Computed values

Within GGA-PBEsol, RuZn5 [P-62m, No. 189] is found to have a shear modulus of 39 GPa and a Young's modulus E of 106 GPa.
Within r²SCAN+rVV10, Be2C [Fm-3m] is found to have a theoretical density of 2.48 g/cc, a formation energy ΔE_cp relative to the most competing phases of -297 meV per atom and a cohesive energy of 5.46 eV per atom. In the lab, it shows a density of 2.44 g/cm³ (X-ray) and a cohesive energy of 5.12 eV per atom (cubic, atomization energy from thermochemical data at 298 K).
Within r²SCAN, BaPd2P2 [I4/mmm, No. 139] is found to have a formation enthalpy of -0.82 eV per atom.
Y3InS2 [P63/mmc, No. 194] was studied in r²SCAN, where its cell volume per atom equals 23.9 Å^3/atom.